Simulation summary

| Crystal | Space group | System | Functional | Remark | Result | measured |
|---|---|---|---|---|---|---|
| Pt2SnO6 | Pm | temperature: 300 | Boltzmann equation in PET-MAD, on a structure that the potential relaxed and DFT didn't | - | isotropic average of the lattice thermal conductivity κl at 300 K from MLP-based BTE calculations 45.41 W/(m K); BTE-calculated κ_latt in the direction of easiest heat flow at 300 K (ML interatomic potential) 93.46 W/(m K); MLIP-BTE phonon thermal conductivity at 300 K, minimised over all directions 8.05 W/(m K); lattice thermal conductivity anisotropy ratio κ_max/κ_min at 300 K (BTE, machine-learned potential) 11.60; isotopically pure mean κL at 300 K (MLIP, BTE) 47.17 W/(m K); avg. phonon linewidth/frequency (300 K, BTE, ML potential) 0.40 % | - |
| NiHg | Pm-3m | (211) surface, no spin | DFT-r2SCAN | - | E_vac − EF 4.6 eV | - |
| In₂CdGeAs₄ | I4̄, no. 82 | (102) surface | r²SCAN+rVV10 | - | surface energy 0.7 J/m2 | - |
| VCs₂SbO₆ | Pnma, no. 62 | - | DFT-r2SCAN | - | mass density 4.67 g/cm³; energy relative to competing phases -13 meV atom⁻¹; cohesive energy 4.72 eV per atom | - |
| Lu₇SbSe₇ | F4̄3m, no. 216 | - | DFT-r2SCAN | - | mass density 8.63 g/cm³; energy relative to competing phases 16 meV atom⁻¹; cohesive energy 5.20 eV per atom; DOS(EF) 0.35 per eV per atom | - |
| Be₂AgCu₃ | Imm2, no. 44 | - | DFT-r2SCAN | - | K0 141 GPa | - |
| PtCaO₃ | Cmcm, no. 63 | - | DFT-HSE06 | - | total magnetic moment per atom 0.0 μ_B/atom | - |
| AlCu₃S₄ | I4̄2m, no. 121 | start: r²SCAN | G0W0 from r²SCAN | - | G0W0 quasiparticle weight at the Fermi level (r2SCAN starting point) 0.58; G0W0 band narrowing at the Fermi level (r2SCAN starting point) 15 %; G0W0 occupied bandwidth (r2SCAN starting point) 2.02 eV | - |
| Zn₂CdTeIBr₃ | P3m1, no. 156 | - | DFT-r2SCAN | - | cell volume per atom 31 Å^3/atom | - |
| IrMo₅B₄ | P4/m, no. 83 | (100) surface | DFT-r2SCAN | - | surface energy 3.2 J/m2 | - |
| Se₂S | P2₁/c, no. 14 | - | DFT-r2SCAN | - | highest hole effective mass in any crystal direction 2.88 m₀; energy separation between the highest and second-highest valence bands at the VBM k-point 0.40 eV; smallest separation ΔE_min to the next band for near-edge hole states 0.02 eV; energy separation between the VBM and the opposite-spin valence band edge 0.00 eV | - |
| VTi₂O₆ | P4₂/m, no. 84 | - | r²SCANh | - | calculated smallest valence-to-conduction band separation at the same k-point 2.23 eV; mass density 4.37 g/cm³; energy relative to competing phases 19 meV atom⁻¹ | - |
| GaAgK₂H₆ | Fm3̄m, no. 225 | - | r²SCAN+rVV10 | - | total magnetic moment per atom 0.0 μ_B/atom | - |
| AlIn₂As₃ | I4̄m2, no. 119 | - | HSEsol | - | total magnetic moment per atom 0.0 μ_B/atom | - |
| Cr₂LiTe₄ | C2/m, no. 12 | (100) surface | DFT-r2SCAN | - | surface energy 0.2 J/m2 | - |
| GeSiAs₂ | P2/m, no. 10 | - | a fit to the RPA's screening (on r²SCAN's bands) | - | range-separation parameter μ 1.05 Å⁻¹ | - |
| Ta₂PaB₃O₁₂ | I4₁/amd, no. 141 | - | DFT-r2SCAN | - | K0 257 GPa | - |
| Co3Pt4O8Cl6 | P-3 | - | r²SCAN+U+rVV10 | the magnetic order is undecided | largest atom-resolved magnetic moment 2.68 Bohr magnetons; magnetization 0.30 T; E(lowest non-FM order) − E(FM) 0.0 meV per magnetic atom | - |
| Sc₄Ca₆Li₂O₁₁ | R3m, no. 160 | wavelength: 555, thickness: 200 | DFT-r2SCAN | - | polarization-dependent reflectance difference (555 nm) 4 points | - |
| GaSe | P-6m2 | - | r²SCAN with independent particles and HSE06's gap, where absorption reaches 1 per μm | - | photon energy at α = 1 × 10⁴ cm⁻¹ 2.00 eV | - |
| Mg₆LuKSe₂S₆ | P3̄m1, no. 164 | - | DFT-r2SCAN | - | calculated E_gap 2.4 eV | - |
| CaNb2O6 | Pbcn | - | DFT-r2SCAN | - | ε(0) 19 | static permittivity = 22.8 (298 K, component 11, at 5-500 kHz) |
| Ti₃Sc₂O₉ | Cmc2₁, no. 36 | - | DFT-HSE06 | - | calculated E_gap 4.5 eV | - |
| WRe | P4/nmm | (212) surface | DFT-r2SCAN | - | surface energy 3.4 J/m2 | - |
| Al₅Au₃Y₂ | Cmc2₁, no. 36 | - | DFT-r2SCAN | - | r2SCAN resistivity of a square wire of width 8 nm at 300 K 24.4 μΩ-cm | - |
| nickel(II) stannate | R3̄, no. 148 | - | r²SCAN+U | - | largest atom-resolved magnetic moment 1.71 Bohr magnetons; magnetization 0.00 T; E(lowest non-FM order) − E(FM) -2 meV per magnetic atom | - |
| MoNaO₂ | P6₃/mmc, no. 194 | temperature: 300 | Boltzmann equation in r²SCAN+U | - | mean relative phonon linewidth at 300 K (r2SCAN+U) 1.4 %; relative contribution of phonon coherences to the lattice thermal conductivity at 300 K (BTE, r2SCAN+U) 1.18 % | - |
| PaRu3B | Pm-3m | - | DFT-r2SCAN | - | cell volume per atom 15 Å^3/atom | - |
| beta-Si3N4 | P63/m | temperature: 300 | DFT-HSE06 | - | lattice thermal cond. κ_latt ∥ c (T = 300 K, HSE06, Boltzmann eq.) 317.00 W/(m K) | thermal conductivity = 180 W/(m K) (β, along c, individual grain in sintered ceramic, thermoreflectance microscopy) |
| Bi₂Sn₃Au₃Pt₂Sc₅ | Imm2, no. 44 | - | DFT-HSE06 | - | calculated smallest valence-to-conduction band separation at the same k-point 0.55 eV; mass density 9.71 g/cm³; energy relative to competing phases 0 meV atom⁻¹ | - |
| WUO₆ | R3̄, no. 148 | - | r²SCAN+U, harmonic | - | lowest ω_opt(Γ) (r2SCAN+U, < 0 if imaginary) 97 cm-1; r2SCAN+U maximum zone-center phonon frequency without the nonanalytic correction 956 cm-1; lowest phonon frequency at cell-doubling wave vectors (r2SCAN+U, negative if imaginary) -237 cm-1; frequency of the most unstable phonon mode from r²SCAN+U (negative, or 0 if all modes are stable) -237 cm-1; maximum phonon frequency ω_max calculated with r²SCAN+U 956 cm-1 | - |
| CrZnSe₂ | P4̄m2, no. 115 | - | HSEsol | - | calculated E_gap 0.0 eV | - |